Calculated properties

At the DFT-r2SCAN level, a substitutional phosphorus dopant in diamond-cubic germanium (Fd-3m) (net charge +1 e) shows a shortest P–Ge distance around P (×4) of 2.43 Å and a stretching force constant between phosphorus and each of its 4 nearest germanium atoms of 4.9 eV/Å².